{"formula": "Au2K2RbCsSb2", "sg": "Pm, #6", "xc": "DFT-HSE06", "remark": "doubtful: it includes the strain energy of another functional's geometry", "energy of mixing from RbKAuSb and CsKAuSb in the Ama2 structure [meV/atom]": -0.143}